DFT results

compound	space group	case	functional	result
bromellite (BeO)	-	+2.4% uniaxial strain along [1-100]	Tersoff (force field)	elastic strain energy 5.716 meV per atom; applied uniaxial stress (σ > 0 for tension) 10.25 GPa
Zn2SeTe	P-4m2, no. 115	+1% uniaxial strain along [001]	Stillinger-Weber (force field)	elastic strain energy 0.507 meV per atom; applied uniaxial stress (σ > 0 for tension) 0.634 GPa
Ga2CrS4	P-3m1, no. 164	-	TM	mean density of states in a window of roughly ±0.2 eV centred on EF 0.575 states/eV per atom; near-EF spin polarization 67.36 %; highest spin magnetic moment among all atomic sites 3.383 Bohr magnetons
Ru2MnHf	P4/mmm, no. 123	-	r2SCAN-L	mean density of states in a window of roughly ±0.2 eV centred on EF 0.502 states/eV per atom; average vF 4.380 10⁵ m/s; near-EF spin polarization 56.59 %; highest spin magnetic moment among all atomic sites 3.457 Bohr magnetons